DFT results

| compound | space group | functional | formation energy referenced to the Fm-3m phases of Mg2Pb and Mg2Ge [meV atom⁻¹] |
|---|---|---|---|
| Mg4PbGe | P4/mmm, tetragonal | AM05 | 22.92 |